Computed values

Tungsten replacing vanadium (W_V) in TiVSi2 (No. 47) (x_W = 25%) was studied in LAK, where its DOS near E_F (about ±0.4 eV) equals 0.564 states/eV per atom. Within r2SCAN, the (100) face of tetragonal LaOCl (No. 129) (film thickness 4.1 Å) is found to have an EA of 2.0 eV. Within PET-MAD-S 1.6 (machine-learned potential), TiTaS2 (No. 44) (remark: without LO-TO splitting) is found to have a highest phonon wavenumber at q = 0 (without LO–TO splitting) of 372 cm⁻¹. Within HSE03, GeSi2 (No. 8) is found to have a calculated largest gap near E_F of 0.971 eV and a calculated energy gap between occupied and unoccupied states of 0.971 eV. A neutral niobium vacancy defect (v_Nb) in ordered Ta0.875Nb0.125 (No. 229) (32-atom supercell) was studied in PBE, where its DOS near E_F (about ±0.4 eV) equals 1.236 states/eV per atom. Mo3Ag (P2/m) was studied in r2SCAN, where its DOS near E_F (about ±0.4 eV) equals 0.731 states/eV per atom. Within PBE+D3, S substituting for P (3-fold site) in InBP2 (R3m) (under -1% of biaxial strain in the (0001) plane (on the ordered crystal's own axes), 1 in 14) is found to have a DOS near E_F (about ±0.4 eV) of 0.161 states/eV per atom. Sc3AlO6 (No. 146) was studied in SevenNet-0+D3(BJ) (machine-learned potential), where its volume per atom equals 11 Å³/atom. A neutral Al vacancy in Al3GaP4 (P-43m) (32-atom cell, from the pure elements) was studied in r2SCAN+D4 (remark: doubtful), where its defect formation enthalpy ΔH_f equals 5.5 eV. The (11-20) face of ordered AlAs0.5Sb0.5 (No. 160) (film thickness 10.6 Å) was studied in PBE, where its mean NN distance equals 2.522 Å, its extent of the slab's atomic coordinates along the surface normal equals 9.313 Å and its shortest interatomic distance d_min equals 2.446 Å. Within PBE, a neutral phosphorus vacancy defect (v_P) in BaSr2P2O8 (No. 166) (26-atom supercell, referenced to the pure elements) is found to have a defect formation enthalpy ΔH_f of 13.0 eV. Experiment gives Zr0.5Ti0.5O2 (orthorhombic, Pbcn) a density of 5.15 g/cm³ (theoretical density from unit cell). Within PBE, ordered Zr0.5Ti0.5O2 (No. 109) is found to have an a of 6.758 Å, a length of lattice vector c of 6.241 Å, a crystal density of 4.733 g/cm³, a mean NN distance of 1.983 Å and an average distance from Zr to its 6 nearest neighbors of 2.102 Å.